Simulation summary

Crystal; Case; Method; Remark; Ni 2p3/2 BE shift from the substrate signal [eV]; Ni 2p3/2 core-level shift excluding final-state screening, relative to the same line of the substrate [eV]; Screening component of the substrate-referenced nickel 2p3/2 binding-energy shift [eV]
bare, unpassivated NiSi(010) (space group No. 62, Pnma setting, b shortest); "surface Ni atom (bonded to 4 Si, and to Si of the adsorbate; level with the adsorbate-free surface's top heavy atom) beside reacted Si2H6 (split into H4Si2 (on Ni) and 2 × H (on Si)), adsorption density 0.89 nm⁻²"; r²SCAN ΔSCF on r²SCAN+rVV10 geometries; "its lab check passed, but had no case like this; the thin slab distorts; the surface is metastable, as it has a lower form; other products may be lower"; -0.39; -0.30; -0.09